compound & case & theory & remark & energy (enthalpy) relative to AbbA BccB stacking [meV per unit cell] & interlayer spacing between the facing atomic planes [Å] & electrostatic potential step (vacuum above minus below) [mV] \\
\hline
parallel bilayer of InSe with its upper layer shifted 5/12 of the cell's long diagonal from AbbA AbbA stacking & under a vertical pressure of 0.5 GPa, sites lettered from the bottom, anions in capitals, AbbA BccB is at 1/3 & r2SCAN+rVV10 & not checked against measurements & 13.87 & 3.099 & -0.9 \\